Calculated properties

At the HSE06 (partly with r2SCAN force constants) + T-matrix and Boltzmann transport level, Er on In's site in ZnInGaO4 (R3m) (ordered model, neutral, 1e20 defects/cm³) (remark: the same calculation in r2SCAN missed its lab check; the real, disordered material conducts heat much less well) shows a c-axis lattice thermal conductivity κ_L at 300 K of 16.0 W/m-K. According to HSE06 (partly with r2SCAN force constants) + T-matrix and Boltzmann transport, Zn on Si's site in 4H-SiC (P63mc) (4H polytype, hexagonal (h) Si site, charge -1, 1 unpaired electron, no free-carrier scattering, 1e20 defects/cm³, averaged over directions) (remark: the same calculation in r2SCAN missed its lab check on dopants that give free carriers; leaves out scattering by the defect's spin or reorientation; rough, as its electronic state depends on the k-points) has a lattice thermal conductivity κ_L at 300 K in the mass-only approximation for defect scattering of 265 W/m-K.